Simulation summary

DFT-r2SCAN predicts that Pt2ZnAl [P4/mmm] has an E_form of -0.8 eV atom⁻¹. DFT-PBEsol gives SrAgIn₂Sn [I4mm] an E_form of -0.4 eV atom⁻¹. BEEF-vdW predicts that SrCaMg₄Ga₂Sn₂ [Amm2] has an E_form of -0.4 eV atom⁻¹. r²SCAN+rVV10 predicts that ZrTi₃Se₈ [R3̄m] (remark: doubtful: it includes the strain energy of another functional's geometry) has an E_form of -1.3 eV atom⁻¹. BLYP predicts that Ge₄SSe₂Te [P4/mmm] has an E_form of -0.2 eV atom⁻¹. DFT-HSE06 predicts that Sn₇Si [R3m] has an E_form of 0.1 eV atom⁻¹. PET-OMat-S (machine-learned potential) predicts that Sn₂C [Fm3̄m] has an E_form of 1.3 eV atom⁻¹. OFR2 gives WTaSi₂C₄ [P3m1] (remark: doubtful: it includes the strain energy of another functional's geometry) an E_form of 0.1 eV atom⁻¹.